First-principles data

compound & symmetry & case & method & remark & result \\
\hline
AgAl & Pmma & - & LDA & - & electronic DOS in a window of about ±0.4 eV centered on the Fermi energy 0.209 states/eV per atom \\
HfMo$_{3}$SSe$_{5}$Te$_{2}$ & Pm & - & rVV10 & - & electronic DOS in a window of about ±0.4 eV centered on the Fermi energy 0.376 states/eV per atom; energy of mixing ΔE$_{mix}$ (reference states: Mo$_{4}$SSe$_{5}$Te$_{2}$ and Hf$_{4}$SSe$_{5}$Te$_{2}$, both in space group Pm) 42.04 meV atom⁻¹ \\
TiNb$_{2}$Ru$_{3}$ & P4/mmm & - & PBEsol & - & electronic DOS in a window of about ±0.4 eV centered on the Fermi energy 0.879 states/eV per atom \\
ordered BaAu$_{2}$Al$_{0.5}$Ga$_{0.5}$Ge & C222 & - & HSE12s & - & electronic DOS in a window of about ±0.4 eV centered on the Fermi energy 0.395 states/eV per atom; energy of mixing ΔE$_{mix}$ (reference states: BaAu$_{2}$GaGe and BaAu$_{2}$AlGe, both in space group I$\bar{4}$m2) -1.114 meV atom⁻¹ \\
PdZn$_{5}$ & P2/m & - & r2SCAN & - & electronic DOS in a window of about ±0.4 eV centered on the Fermi energy 0.232 states/eV per atom \\
HfFe$_{5}$S$_{6}$ & P$\bar{3}$1m & - & AM05 & not the ground state & electronic DOS in a window of about ±0.4 eV centered on the Fermi energy 1.003 states/eV per atom; electron spin polarization in an energy window around E$_{F}$ -29.62 %; maximum local spin moment 2.757 Bohr magnetons \\
Y$_{6}$C$_{2}$NO$_{3}$ & C2/m & under an applied pressure of 4 GPa & r2SCAN+SOC & - & electronic DOS in a window of about ±0.4 eV centered on the Fermi energy 0.131 states/eV per atom \\
AuNiSn4 & P4/mmm & - & r2SCAN & - & electronic DOS in a window of about ±0.4 eV centered on the Fermi energy 0.424 states/eV per atom; highest Γ-point phonon frequency of the simulation cell 163.6 cm^-1 \\
Ba$_{3}$Sc$_{2}$ZrO$_{9}$ & P$\bar{3}$m1 & biaxially strained by +4.5% in the (11$\bar{2}$0) plane & LDA & - & electronic DOS in a window of about ±0.4 eV centered on the Fermi energy 0.802 states/eV per atom \\
Ti$_{6}$HfTa$_{2}$In$_{3}$ & Cmmm & - & PBEsol & - & electronic DOS in a window of about ±0.4 eV centered on the Fermi energy 1.172 states/eV per atom \\
VP & P-6m2 & - & PBEsol+SOC & - & electronic DOS in a window of about ±0.4 eV centered on the Fermi energy 0.489 states/eV per atom \\
Ag$_{2}$AuSF$_{2}$ & C2/c & - & PBEsol & - & electronic DOS in a window of about ±0.4 eV centered on the Fermi energy 0.244 states/eV per atom; highest Γ-point phonon frequency of the simulation cell 347.6 cm^-1 \\
ordered ScPt$_{2}$Zn$_{0.5}$Cd$_{0.5}$ & Cmmm & - & PBEsol & doubtful: it relaxed to a cell whose proportions differ from the given one's by over 8% & electronic DOS in a window of about ±0.4 eV centered on the Fermi energy 0.323 states/eV per atom; modulus of rigidity (Hill average) 75.81 GPa; Young's modulus (Voigt–Reuss–Hill average) 198.5 GPa; highest Γ-point phonon frequency of the simulation cell 288.6 cm^-1; energy of mixing ΔE$_{mix}$ (reference states: ScPt$_{2}$Zn and ScPt$_{2}$Cd, both in space group I4/mmm) 8.255 meV atom⁻¹; ν$_{VRH}$ 0.309 \\
BaSi & Pnma & - & vdW-DF-cx & - & electronic DOS in a window of about ±0.4 eV centered on the Fermi energy 0.430 states/eV per atom \\
Y$_{4}$Rh$_{4}$PbSi$_{3}$ & I4mm & - & OFR2 & - & electronic DOS in a window of about ±0.4 eV centered on the Fermi energy 0.707 states/eV per atom \\
Sc$_{3}$PS$_{2}$ & C2/m & - & r2SCAN & - & electronic DOS in a window of about ±0.4 eV centered on the Fermi energy 0.440 states/eV per atom; highest Γ-point phonon frequency of the simulation cell 355.9 cm^-1 \\
Zr$_{6}$NiGa$_{2}$ & P$\bar{6}$2m & - & MS2 & - & electronic DOS in a window of about ±0.4 eV centered on the Fermi energy 1.083 states/eV per atom \\
TaMoN2 & P321 & - & HSE06 & - & electronic DOS in a window of about ±0.4 eV centered on the Fermi energy 0.354 states/eV per atom \\
Ti6TaMoGe4 & C2/m & - & PBEsol & - & electronic DOS in a window of about ±0.4 eV centered on the Fermi energy 0.715 states/eV per atom; modulus of rigidity (Hill average) 65.64 GPa; Young's modulus (Voigt–Reuss–Hill average) 172.6 GPa; highest Γ-point phonon frequency of the simulation cell 321.4 cm^-1; energy of mixing ΔE$_{mix}$ (reference states: Ti$_{3}$MoGe$_{2}$ and Ti$_{3}$TaGe$_{2}$, both in space group Cmmm) 2.325 meV atom⁻¹; ν$_{VRH}$ 0.315 \\
Ti$_{3}$Ta$_{2}$NbW$_{3}$Al$_{3}$ & Cmm2 & - & r2SCAN & - & electronic DOS in a window of about ±0.4 eV centered on the Fermi energy 0.529 states/eV per atom; highest Γ-point phonon frequency of the simulation cell 334.1 cm^-1; energy of mixing ΔE$_{mix}$ (reference states: TiNbWAl and TiTaWAl, both in space group P4mm) 0.340 meV atom⁻¹ \\
CuIn$_{2}$ & Fm$\bar{3}$m & - & rMS-RPBEl & - & electronic DOS in a window of about ±0.4 eV centered on the Fermi energy 0.325 states/eV per atom \\
Sr$_{4}$Rh$_{4}$PbSi$_{3}$ & I4mm & - & r2SCAN & - & electronic DOS in a window of about ±0.4 eV centered on the Fermi energy 0.510 states/eV per atom \\
LaPt$_{3}$Al$_{2}$ & P6/mmm & - & OFR2 & - & electronic DOS in a window of about ±0.4 eV centered on the Fermi energy 0.423 states/eV per atom \\
In$_{4}$Co$_{4}$BiSb$_{3}$ & P$\bar{4}$3m & uniaxially strained by -1% along [110] & OFR2 & - & electronic DOS in a window of about ±0.4 eV centered on the Fermi energy 0.776 states/eV per atom \\